| compound | space group | functional | mixing enthalpy with respect to P3m1 SnGe₂SeTe₂ and P3m1 SnGe₂STe₂ [meV per atom] |
|---|---|---|---|
| Sn2Ge4SeSTe4 | Pm | PBE | 0.245 |